At the rVV10 level, VTi4S6Se4 [P3m1] shows a magnetic moment per atom of 0.07 μB/atom. At the HSE06 level, SiO2 [P21/c] (under biaxial strain of -2.25% in the (100) plane) shows an effective mass of electrons of 0.56 m0. In the lab, SiO2 (amorphous) shows an electron mass of 0.5 m_e (film, tunnelling effective mass, thermally grown thin oxide, Fowler-Nordheim tunnelling).